Simulation summary

compound; symmetry; method; total magnetic moment per atom [μB/atom]
PtGeTe; P213, no. 198; r2SCAN+rVV10; 0.00